Calculated properties

Within transition-state theory on ωB97M-V//r²SCAN+rVV10, the reaction SiMe(NMe2)3 → SiC7H21N3(H)* (in which the surface's O-H bond parts, with what it took from the surface in brackets; SiMe(NMe2)3 = tris(dimethylamino)(methyl)silane) on amorphous SiO2 with 4.1 OH per nm² (1.45 nm² cell, gas at 10 Pa) (remark: r2SCAN+rVV10 missed its lab check on sticking probabilities; one patch of a glass that a learned potential made; the adsorbed and transition states count from slightly different forms of the surface; the reference surface relaxed to a lower form; the slab has a lower form) is found to have an activation energy for reaction out of the adsorbed state from the Arrhenius equation at 250 °C of 0.26 eV, a log10 of the forward rate constant from the adsorbed state (s⁻¹) at 250 °C of 11.6 and a log10 of the forward rate per site in s⁻¹ at 250 °C, ignoring the reverse reaction of 4.2.